DFT results

compound & space group & case & method & remark & tantalum-181 axial hyperfine constant (A∥ − a)/2 [MHz] \\
\hline
monoclinic zirconium(IV) oxide & P2$_1$/c & Cl–Ta defect pair (Cl$_{O}$–Ta$_{Zr}$), charge 0, spin 1, on the O site with 3 Zr at a mean 2.09 Å, about C1 symmetry, nucleus: Ta with 6 O at 2.10 to 2.22 Å and 1 Cl at 2.36 Å, part of the defect and with the most spin & HSE06 & transition-metal guests' couplings missed their lab check; the orbital term is left out, and may be large; the isotropic part lacks core polarization; in a test radical the isotropic part was over 25% off the all-electron value & 19.4 \\